Simulation summary

SrPtAsO<sub>6</sub> [P312] was studied in r²SCAN, where its mean atomic spin moment of platinum including its induced spin density equals 1 μ_B.